Simulation summary

HSE12s gives Hg₄CdSSe₄(010) in #44 (4.3-Å-thick slab) (remark: doubtful: it includes the strain energy of another functional's geometry) a γ_surf of 0.16 J m⁻². SCAN+rVV10 predicts that CoTiSi₄(112̄0) in #166 (9.0-Å-thick slab) has a DOS within ~0.2 eV of E_F of 0.488 states/eV per atom. HSE06 predicts that Li2SnGeS4 in Cm has a theoretical maximum gap around the Fermi energy of 2.699 eV and a theoretical E_LUMO − E_HOMO of 2.699 eV. PBEsol predicts that Tl₂LaNaI₆ in #146 has a VRH shear modulus G of 3.32 GPa, a modulus of elasticity (Hill average) of 9.23 GPa, an elastic stiffness constant C11 of 20.00 GPa and an elastic stiffness constant C12 of 14.75 GPa.